Within rev-vdW-DF2, MoVS4 [P-6m2] is found to have a near-Fermi-level density of states (DOS, window half-width ≈ 0.2 eV) of 0.335 states/eV per atom, a DOS spin polarization near E_F of -34.03 % and a maximum local spin moment of 0.671 Bohr magnetons. MgScCH [P4/mmm] was studied in PBEsol, where its near-Fermi-level density of states (DOS, window half-width ≈ 0.2 eV) equals 0.141 states/eV per atom, its isotropic shear modulus μ (Hill approximation) equals 97.02 GPa, its E_VRH equals 229.6 GPa, its elastic modulus C11 equals 248.3 GPa, its elastic modulus C12 equals 74.61 GPa and its elastic modulus C13 equals 34.32 GPa. SnPbCu2S5 [P3m1] (pressurized to 1 GPa) was studied in rev-vdW-DF2, where its near-Fermi-level density of states (DOS, window half-width ≈ 0.2 eV) equals 0.680 states/eV per atom. TiWZr2Si4 [Pm] (uniaxially strained by -1.6% along [100]) was studied in r2SCAN, where its near-Fermi-level density of states (DOS, window half-width ≈ 0.2 eV) equals 0.487 states/eV per atom, its elastic strain energy equals 3.798 meV/atom and its uniaxial stress (tension positive) equals -4.643 GPa. 1T-platinum(IV) selenide [P-3m1] ((0001) in-plane biaxial strain of +3%, no out-of-plane cell relaxation) was studied in LDA, where its near-Fermi-level density of states (DOS, window half-width ≈ 0.2 eV) equals 0.268 states/eV per atom. Within PBEsol, NiFe3N [Pm-3m] is found to have a near-Fermi-level density of states (DOS, window half-width ≈ 0.2 eV) of 1.072 states/eV per atom, a DOS spin polarization near E_F of -45.76 % and a maximum local spin moment of 2.095 Bohr magnetons. Within PBE+D3(BJ), CsCl-type PbLi is found to have a near-Fermi-level density of states (DOS, window half-width ≈ 0.2 eV) of 0.337 states/eV per atom, a mean Fermi velocity ⟨v_F⟩ of 14.11 10⁵ m/s, an isotropic shear modulus μ (Hill approximation) of 14.48 GPa, an E_VRH of 38.62 GPa, an elastic modulus C11 of 53.07 GPa and an elastic modulus C12 of 31.48 GPa. AlIr3 [Pm-3m] (lattice parameters set to Ir3In values) was studied in PBEsol, where its near-Fermi-level density of states (DOS, window half-width ≈ 0.2 eV) equals 1.139 states/eV per atom and its mean Fermi velocity ⟨v_F⟩ equals 3.093 10⁵ m/s. A15 trichromium silicide was studied in TPSS, where its near-Fermi-level density of states (DOS, window half-width ≈ 0.2 eV) equals 0.701 states/eV per atom. Within PBEsol, SnPdRhMn [F-43m] (pressurized to 15 GPa) is found to have a near-Fermi-level density of states (DOS, window half-width ≈ 0.2 eV) of 0.611 states/eV per atom, a mean Fermi velocity ⟨v_F⟩ of 4.800 10⁵ m/s, a DOS spin polarization near E_F of -23.83 % and a maximum local spin moment of 3.546 Bohr magnetons. Within PBEsol, Cu3Mn2 [C2/m] (under biaxial strain of +2% in the (001) plane) is found to have a near-Fermi-level density of states (DOS, window half-width ≈ 0.2 eV) of 0.721 states/eV per atom, a DOS spin polarization near E_F of -29.56 %, a maximum local spin moment of 3.099 Bohr magnetons, an elastic strain energy of 3.912 meV/atom and a direction-averaged in-plane stress σ_ip (positive for tension) of 2.644 GPa. Ag5CuSn2 [Pmm2] (-3% biaxial strain in the (100) plane) was studied in PBE (remark: doubtful), where its near-Fermi-level density of states (DOS, window half-width ≈ 0.2 eV) equals 0.240 states/eV per atom. Within AM05, WReO6 [P4/mmm] is found to have a near-Fermi-level density of states (DOS, window half-width ≈ 0.2 eV) of 0.162 states/eV per atom. Pd2MnGe [Fm-3m] (lattice parameters set to MnCo2Ge values) was studied in PBE, where its near-Fermi-level density of states (DOS, window half-width ≈ 0.2 eV) equals 0.487 states/eV per atom, its mean Fermi velocity ⟨v_F⟩ equals 5.272 10⁵ m/s, its DOS spin polarization near E_F equals -30.51 % and its maximum local spin moment equals 3.747 Bohr magnetons. Within LDA, LiO8 [C2/m] (under biaxial strain of +1% in the (001) plane) is found to have a near-Fermi-level density of states (DOS, window half-width ≈ 0.2 eV) of 0.369 states/eV per atom. anti-CdI2-type tungsten hemicarbide was studied in PBEsol, where its near-Fermi-level density of states (DOS, window half-width ≈ 0.2 eV) equals 0.466 states/eV per atom, its mean Fermi velocity ⟨v_F⟩ equals 6.903 10⁵ m/s and its total-energy difference E − E_P-31m equals 58.84 meV/atom. BiTe3 [R3m] was studied in PBEsol, where its near-Fermi-level density of states (DOS, window half-width ≈ 0.2 eV) equals 0.682 states/eV per atom and its mean Fermi velocity ⟨v_F⟩ equals 7.307 10⁵ m/s. Nb2ZrHfN4 [P2/m] (lattice parameters set to HfTiNb2N4 values) was studied in PBE, where its near-Fermi-level density of states (DOS, window half-width ≈ 0.2 eV) equals 0.332 states/eV per atom. Within optB86b-vdW, FeCo3 [R-3m] is found to have a near-Fermi-level density of states (DOS, window half-width ≈ 0.2 eV) of 1.152 states/eV per atom, a mean Fermi velocity ⟨v_F⟩ of 2.882 10⁵ m/s, a DOS spin polarization near E_F of -47.04 % and a maximum local spin moment of 2.217 Bohr magnetons. Within PBEsol, SnCu2Au2Sb [I4mm] is found to have a near-Fermi-level density of states (DOS, window half-width ≈ 0.2 eV) of 0.313 states/eV per atom, a Drude plasma energy ħω_p averaged over directions of 6.415 eV, an intraband plasma frequency ω_p (E ∥ ab) of 7.265 eV, an ω_p ∥ c of 4.229 eV, a directionally averaged resistivity–mean free path product of 11.98 10⁻¹⁶ Ω m² and an in-plane ρ_0 × λ (⊥ c) of 9.908 10⁻¹⁶ Ω m². MoWN2 [P-3m1] (under biaxial strain of +1% in the (10-10) plane) was studied in PBE, where its near-Fermi-level density of states (DOS, window half-width ≈ 0.2 eV) equals 0.450 states/eV per atom and its mean Fermi velocity ⟨v_F⟩ equals 7.249 10⁵ m/s. Within r2SCAN, Ni2AsBr [P-6m2] (pressurized to 10 GPa) (remark: doubtful: it relaxed to a cell whose proportions differ from the given one's by over 8%) is found to have a near-Fermi-level density of states (DOS, window half-width ≈ 0.2 eV) of 0.678 states/eV per atom and a mean Fermi velocity ⟨v_F⟩ of 3.401 10⁵ m/s. Within revTPSS, Co3Pd2MoSi3 [Amm2] is found to have a near-Fermi-level density of states (DOS, window half-width ≈ 0.2 eV) of 0.737 states/eV per atom. InHfBaSi2 [Cmmm] (pressurized to 0.5 GPa) was studied in PBE, where its near-Fermi-level density of states (DOS, window half-width ≈ 0.2 eV) equals 0.393 states/eV per atom.